DFT results

r²SCAN run on Cd2SiSeF6 [I-42d], (102) surface finished: surface energy σ = 0.31 J/m²
r²SCAN+rVV10 run on ordered Ba0.5Ca0.5Te [P-3m1] finished: net spin moment = 0.00 μB per atom
HSE run on Cu5Sc3In2O10 [P-1] finished: theoretical Eg (direct) = 3.04 eV, theoretical band gap with SOC = 2.95 eV
r²SCAN run on CaCo7Si3 [I4/mmm] finished: volumetric mass density = 6.41 g/cm^3, energy relative to competing phases = 15 meV per atom, cohesive energy = 4.79 eV atom⁻¹, Fermi-level density of states = 0.62 per eV per atom
a learned potential, on a structure that the potential relaxed and DFT didn't run on ZrH2CO5 [P21] finished: V_MLIP (MLIP-relaxed geometry, not DFT-relaxed) = 8.32 Å3/atom, ΔEf with both energy and relaxation from an ML potential instead of DFT = -2.064 eV atom⁻¹, machine-learned force field energy above the hull of competing phases (MLFF-optimised geometry, not optimised by DFT) = 71 meV per atom
r²SCAN run on GaHfN2 [P3m1] finished: net spin moment = 0.00 μB per atom
r²SCAN+U run on Mo7Si15BAsO48 [P1] finished: enthalpy of formation = -2.61 eV atom⁻¹
HSE run on Mg9In14GeS32 [R3m] finished: theoretical band gap with SOC = 0.94 eV
rev-vdW-DF2 run on Tl2CaO2 [R-3m] finished: volumetric mass density = 8.24 g/cm^3, energy relative to competing phases = -22 meV per atom
HSE run on antiferroelectric Pb2MgWO6 finished: theoretical Eg (direct) = 3.44 eV, theoretical band gap with SOC = 3.38 eV
r²SCAN run on Nb2PtC [P63/mmc] finished: enthalpy of formation = -0.60 eV atom⁻¹
BEEF-vdW run on Mn2FeV3O8 [R3m] finished: maximum local moment m_max = 3.81 Bohr magnetons, magnetisation μ0M = 0.07 T, Fermi-level spin polarization magnitude = 100 %, energetic preference for ferromagnetism over the lowest-lying alternative ordering = -19 meV per magnetic atom
r²SCAN run on FeCo7Si16 [Fm-3m] finished: shear modulus G = 76 GPa, modulus of elasticity = 202 GPa
r²SCAN run on olivine-type CaMnGeO4 finished: bulk modulus B = 107 GPa
r²SCAN+rVV10 run on MgSe [P4/nmm] finished: enthalpy of formation = -1.32 eV atom⁻¹ [expt.: MgSe (phase not stated): formation enthalpy = -65.2 kcal/mol (298 K)]
r²SCAN+rVV10 run on Cr23OsO72 [Pm] finished: atomic volume = 13.7 Å3/atom
r²SCAN run on PtTl [P6/mmm] finished: bulk modulus B = 113 GPa
HSE run on CaLaAlO4 [Pnma] finished: enthalpy of formation = -3.31 eV atom⁻¹
r²SCAN+rVV10 run on Na2BaPb2TeSe3 [R3m] finished: volumetric mass density = 5.79 g/cm^3, cohesive energy = 3.53 eV atom⁻¹
r²SCAN run on Zr3CN2 [P-3m1] finished: enthalpy of formation = -1.66 eV atom⁻¹
r²SCAN+rVV10 run on Hg2Zn2Se3S [Pc] finished: enthalpy of formation = -0.53 eV atom⁻¹
HSE run on beta-Ge3N4 [P63/m] finished: theoretical Eg (direct) = 3.74 eV, volumetric mass density = 5.29 g/cm^3 [expt.: Ge3N4 (hexagonal): density = 5.25 g/cm³ (powder, 298 K)]
r²SCAN run on Sc6Ni15Si7 [R-3m] finished: bulk modulus B = 166 GPa
r²SCAN run on Y2WOs3Si4 [C222] finished: enthalpy of formation = -0.62 eV atom⁻¹
r²SCAN run on Ti6MnCu4Cd2 [I4/mmm] finished: enthalpy of formation = -0.13 eV atom⁻¹
r²SCAN run on Sc3Ni [Pnma] finished: volumetric mass density = 3.92 g/cm^3, energy relative to competing phases = -5 meV per atom, cohesive energy = 4.44 eV atom⁻¹, Fermi-level density of states = 1.09 per eV per atom
the study of a defect in HSE06 (in r²SCAN+rVV10's lattice) run on PaVO5 [Pnma], substitutional F on the O site finished: HSE06 dopant donor ionization energy EC − ED = 1.19 eV, HSE06 defect acceptor level above the VBM = 3.49 eV, HSE06 depth of the defect's deepest level from the nearer band edge = 1.19 eV
PBE0 run on MgBe2(PO4)2 [C2/c] finished: net spin moment = 0.00 μB per atom
r²SCAN run on Ga8BiAs7 [F-43m] finished: net spin moment = 0.00 μB per atom
GGA-PBEsol run on Ca2Ir2Sn [C2/c] finished: theoretical band gap = 0.00 eV
r²SCAN run on UCo2B2 [I4/mmm] finished: maximum local moment m_max = 1.74 Bohr magnetons, magnetisation μ0M = 0.00 T, Fermi-level spin polarization magnitude = 0.00 %, energetic preference for ferromagnetism over the lowest-lying alternative ordering = -78 meV per magnetic atom
r²SCAN run on Ba2Gd5Sb3Te4 [I4/mmm] finished: maximum local moment m_max = 7.10 Bohr magnetons, magnetisation μ0M = 0.00 T, Fermi-level spin polarization magnitude = 0.00 %, energetic preference for ferromagnetism over the lowest-lying alternative ordering = -18 meV per magnetic atom